Formula, Space group, Case, Functional, Remark, Result
H at an O vacancy site in amorphous In Ga oxide with In and Ga in the atomic ratio 1:2, -, -, HISS, a learned potential made the glass; not checked against measurements, "standard deviation over sites of the lowest single-hop barrier (charge +1, H moves among the metals) 0.81 eV; standard deviation over sites of the lowest single-hop barrier (charge +1, from H on metal to a hydroxyl) 0.25 eV"
gas-phase ion-pair formation e⁻ + GeMe2Et → GeMeEt⁺ + CH3⁻ + e⁻, -, -, B2GP-PLYP-D3(BJ)//ωB97X-D3(BJ), not checked against measurements, thermochemical threshold energy at 0 K 9.75 eV
gaseous Si(nPr)Cl⁺, -, "doublet, cation of: chloro(propyl)silicon", ωB97X-D3(BJ), -, Si-C distance (center to ligand) 1.873 Å; Si-Cl distance 1.984 Å; C-Si-Cl angle 116 degrees
splitting of chemisorbed Al(C2H5)I into adsorbed Al(C2H5) and an iodine adatom on Al-terminated Al3Ta(110), -, -, rev-vdW-DF2, this method missed its lab check; the saddle has no imaginary mode on a rigid slab; the top lies below the separated reactants or products, activation barrier from the adsorbed reactant 0.31 eV
an O vacancy with added N near the interface of amorphous SiO2 on amorphous InGaZnO4 (model 2), -, 0.4 Å into the amorphous SiO2 from interface 1, HSE06, one site in one model; this method missed its lab check, isotropic N-14 hyperfine coupling of the atom with the most spin (charge state 0) 30.0 MHz
intralayer O interstitial in free-standing monolayer BiOCl, -, -, r²SCAN+rVV10, the carrier is lower when delocalised; the same atoms are lower as another defect; such values missed their lab check, transition level above valence band (0/-1) 3.69 eV; transition level below conduction band (0/-1) -0.50 eV; transition level relative to the vacuum level (0/-1) -4.02 eV
NH2⁻ formation from ZrF2(NH2) by gas-phase DEA with loss of neutral ZrF2, -, -, r²SCAN-D4//ωB97X-D3(BJ), not checked against measurements; a ground state's spin is unsure, thermochemical threshold energy at 0 K 3.93 eV
breakdown of CH3N(C)CH3 already adsorbed on Al/Rh-terminated RhAl(110) into N(CH3)2* and adsorbed C, -, -, optB88-vdW//rev-vdW-DF2, not checked against measurements, reaction energy (each species adsorbed separately) 1.29 eV
"fluorinated β-Ga2O3(010), with 11.6 F per nm²", -, "reaction Ga(CO)* + 3 F* → Ga vacancy + GaF3(CO)(g) at a top Ga atom (originally bonded to 3 F and 2 O), 1.37 nm² cell", r²SCAN+rVV10, "not checked against measurements; the surface is metastable, as it has a lower form", desorption energy of the etch product 5.20 eV
"InGaZnO4 (amorphous, low density, 5.24 g/cm³)", -, "Ga atom (bonded to 4 O; 3.60 Å from the defect) at an O vacancy (charge +2; the missing O was bonded to 1 In, 1 Ga and 1 Zn; nearest metals In at 2.2 Å, Zn at 2.2 Å, Ga at 2.8 Å, Zn at 3.1 Å and In at 3.5 Å)", r2SCAN, "not checked against measurements; a learned potential made the glass; includes a lasting rearrangement of the glass; without the cell's charged background, about 0.2 eV higher per unit of positive charge; with the core hole its sign may differ", initial-state Ga 1s binding-energy shift (relative to its element's mean in the defect-free film) 0.23 eV; initial-state Ga 1s binding-energy shift (relative to the same atom without the defect) 0.11 eV
bare Al(100), -, "removal of one surface atom as Al(g), 1.27 nm² cell", RPBE//r²SCAN+rVV10, not checked against measurements; an upper bound, "removal energy (at the easiest site found, with any ligands taken from the surface) 3.53 eV"
adsorbed HCl on the silicon-terminated (111) surface of CoSi2 already bearing 5.4 SiCl per square nanometer, -, 1.12 nm² surface supercell, rev-vdW-DF2, -, net Bader charge on the adsorbate -0.08 e; work function change on adsorption 0.15 eV; highest harmonic wavenumber of the adsorbate 2442 cm-1
"BuSH adsorbed on hydroxylated anatase TiO2(001), with 4.7 terminal OH per nm²", -, "non-dissociative adsorption, θ = 0.78 nm⁻²", r²SCAN+rVV10, the real surface's reconstruction is left out, net Bader charge on the adsorbate 0.08 e; vacuum level shift on adsorption -0.10 eV
"SiH2Cl2 adsorbed on silicon (100)-(2×1) with one OH and one H on every dimer, the OH groups lined up on the same side of the row", -, "non-dissociative adsorption, θ = 0.85 nm⁻²", ωB97M-V//r²SCAN+rVV10, not checked against measurements, adsorption energy (negative if bound) -0.52 eV
gaseous CoFCl2, -, name: dichlorofluorocobalt, ωB97M-V//ωB97X-D3(BJ), -, Co 3d share of the orbital emptied by vertical ionization 91 %; Co 4s share of the orbital emptied by vertical ionization 6 %; root-mean-square radius of the orbital emptied by vertical ionization 0.8 Å
the gas-phase dissociation InMe3(CO) → InMe2(CO) + CH3, -, -, PBE0-D3(BJ)//ωB97X-D3(BJ), not checked against measurements, bond dissociation energy at 0 K 2.63 eV
single Ru adatom on N-covered Co(0001) (θ_N = 0.25 ML), -, -, r²SCAN+rVV10, this method missed its lab check on metal adatoms; the added element's arrangement is assumed, adsorption energy from the free atom (negative if bound) -5.679 eV
cubic C, "Fd-3m, #227", "aluminum interstitial, q = +2, S = 1/2, n_def = 1 × 10²⁰ cm⁻³, T = 300 K, RTA solution, no scattering by free electrons or holes", HSE06 (partly with r²SCAN force constants) + T-matrix and Boltzmann transport, "the same calculation in r2SCAN missed its lab check on dopants that give free carriers; leaves out scattering by the defect's spin or reorientation; from a small supercell, whose images affect the defect strongly", phonon frequency (below which 50% of the heat is carried) 4.5 THz; phonon mean free path (below which 50% of the heat is carried) 2900 nm
the reaction CH2NC* + O* → CHNC* + OH* on Ni(111), -, -, r²SCAN+rVV10//rev-vdW-DF2, not checked against measurements, reaction energy (each species adsorbed separately) 0.05 eV
"two Sc atoms substituting for Al, paired, at the 180° domain wall on (10-10) in wurtzite AlN", -, "IDB* inversion domain boundary, zigzag, net defect charge 0e, x, y, z = (0.333, 0.667, 0) and (0.333, -0.333, 0) in the nonpolar parent phase, one defect in every 93 Å² of boundary", r²SCAN on r²SCAN+rVV10 geometries, not checked against measurements, binding energy to the wall (positive if they attract) 0.088 eV; size of its energy difference between the two domains 0.000 eV
Ga-doped zinc-blende Al0.83Sc0.17N (50% of cations replaced), -, "0 GPa, Ga24Al16Sc8N48 quasirandom supercell, single configuration", LDA, not checked against measurements, energy relative to the wurtzite phase 42.7 meV per formula unit
a-In–Ga–Zn–O with cation ratio In:Ga:Zn = 3:1:1, -, "O atom (bonded to 3 In and 1 Zn at 2.08 to 2.31 Å), sample 4, generated by quenching, no defect introduced", LAK on r²SCAN geometries, such values missed their lab check; a learned potential made the glass, quadrupole coupling C_Q of ¹⁷O 2.45 MHz
gaseous MoCl3(NCMe)2, -, name: bis(acetonitrile)trichloromolybdenum, ωB97M-V without VV10//ωB97X-D3(BJ), not checked against measurements, mean static electronic polarizability 23.0 Å³
Co-doped antipolar orthorhombic Pbca Hf0.5Zr0.5O2 with 6.25% Co on the cation sites and 3.12% charge-compensating O vacancies on the O sites, -, "0 GPa, Hf15Zr15Co2O62 quasirandom supercell, single configuration", LDA, not checked against measurements, energy relative to the polar Pca21 phase -13.0 meV per formula unit
4H-SiC, P63mc, "Ge on Si's site next to interstitial H, 4H polytype, charge 0, spin 1/2, on the quasi-cubic site of Si, about Cs symmetry, nucleus: C with 4 Si at 1.88 to 1.90 Å, 2.3 Å from the atom with the most spin", r²SCAN on HSE06 geometries, this charge is never the stable one, net spin on the atom (in its Voronoi cell) 0.043 electrons
alpha-quartz SiO2, P3221, "C on Si's site, net spin 1 μB at charge -1 and 0 μB at charge -2", DD-r²SCAN, it has rearranged away from the named sites; one charge is never the lowest (negative U); the same atoms are lower as another defect; such values missed their lab check, "relaxation energy (charge -1, from the geometry of charge -2) 2.21 eV; Huang Rhys factor (charge -1, from the geometry of charge -2) 56; effective phonon energy (charge -1, along the -1/-2 configuration coordinate) 35 meV; relaxation energy (charge -2, from the geometry of charge -1) 2.16 eV; Huang Rhys factor (charge -2, from the geometry of charge -1) 47; effective phonon energy (charge -2, along the -1/-2 configuration coordinate) 41 meV"
reaction Te(NH2)2(g) + e⁻ → Te(NH2)⁺(g) + NH2⁻(g) + e⁻, -, -, CCSD(T)//ωB97X-D3(BJ), not checked against measurements; a ground state's spin is unsure, thermochemical threshold energy at 0 K 9.74 eV
"O-terminated TiN(111) (1 ML of O on the sites of the next N layer, with H on one third of the O atoms)", -, "O atom (bonded to C and Hf; accepting an H bond from O; one of 4 alike) of intact adsorbed Hf(OMe)4, surface concentration Γ = 1.08 nm⁻²", r²SCAN+rVV10, an idealized termination, bond length O-C 1.41 Å; bond length O-Hf 2.01 Å; hydrogen-bond length from H to its acceptor (accepted from O) 1.44 Å; height above the adsorbate-free surface's top heavy atom 2.2 Å
amorphous Ga-Zn mixed oxide with a molar Ga-to-Zn ratio of 1:2, -, "Ga atom (bonded to 4 O; 3.85 Å from the defect) at interstitial H (charge +1; as a hydroxyl; nearest metals Ga at 2.4 Å, Zn at 2.4 Å, Zn at 2.4 Å, Zn at 2.7 Å and Zn at 2.9 Å)", LAK on r²SCAN geometries, such values missed their lab check; a learned potential made the glass; includes a lasting rearrangement of the glass, quadrupole coupling C_Q of ⁷¹Ga -7.5 MHz
cubic Ir, "Fm-3m, #225", "hydrogen interstitial, minimum-energy configuration, H uptake from H2 gas", r²SCAN+rVV10 on rescaled r²SCAN geometries, -, solution energy (without zero-point energy) 1.04 eV; solution energy (with zero-point energy from r2SCAN) 0.99 eV
a free-standing (010) film of 6 cation layers cut from antipolar orthorhombic (Pbca) ZrO2, -, "indexed on a 10.1 × 5.3 × 5.1 Å cell, in-plane lattice relaxed, with areas as cut, bare", r²SCAN+rVV10, not checked against measurements, surface energy (mean of both faces) 1.94 J/m2; energy relative to the bulk monoclinic (P21/c) phase 537.0 meV per cation; energy of the crystal that it was cut from relative to the bulk monoclinic (P21/c) phase 21.0 meV per cation; magnitude of the difference between its faces' vacuum levels 0.00 eV
bare MgO(100), -, "surface O atom (bonded to 4 Mg, and to Ti of the adsorbate; 0.4 Å above the adsorbate-free surface's top heavy atom) beside intact adsorbed Ti(NMe2)4, coverage 0.71 per nm²", r²SCAN+rVV10, -, shortest bond length O-Mg 2.15 Å; longest bond length O-Mg 2.20 Å; bond length O-Ti (to the adsorbate) 2.19 Å